We ran CCSD(T) with measured sublimation enthalpies and rev-vdW-DF2's formation energy of the solid on the reaction Al(CH3CH(CH2)CH3)3(g) + Ru(EtCp)2(g) → RuAl(s) + 7/4 EtCpH(g) + 3 CH3C(CH2)CH3(g) + 7/8 C2H4(g) (EtCpH: 1-ethylcyclopentadiene) and found that its ΔH_298K for the reaction is 1.50 eV.